DFT-r2SCAN run on LaGaSi (I4_1md, tetragonal) finished: ρph(300 K) along the best-conducting direction (r2SCAN) = 58.65 μΩ cm, resistivity ratio of the least conductive to the most conductive direction at the r2SCAN level = 1.21, Ziman resistivity ρe-ph at T = 77 K = 10.35 μΩ cm, r2SCAN phonon-limited TCR at 300 K = 0.364 % per K, electron transport lifetime τtr at 300 K (Drude model, r2SCAN) = 14.8 fs, plasma energy ħω_p (r2SCAN) = 2.30 eV
DFT-r2SCAN run on A15 V3Ir (Pm-3n, cubic) finished: ρph(300 K) along the best-conducting direction (r2SCAN) = 16.84 μΩ cm, resistivity ratio of the least conductive to the most conductive direction at the r2SCAN level = 1, electrical resistivity due to phonon scattering at 77 K, calculated with Ziman's formula and the r2SCAN functional = 1.54 μΩ cm, temperature coefficient of the phonon-limited resistivity at 300 K = 0.40 % per K, electron transport lifetime τtr at 300 K (Drude model, r2SCAN) = 18.3 fs, plasma energy ħω_p (r2SCAN) = 3.98 eV
DFT-r2SCAN run on LuHgIn (P6_3mc, hexagonal) finished: ρph(300 K) along the best-conducting direction (r2SCAN) = 19.34 μΩ cm
DFT-r2SCAN run on Tc2Al (I4/mmm, tetragonal) finished: ρph(300 K) along the best-conducting direction (r2SCAN) = 12.25 μΩ cm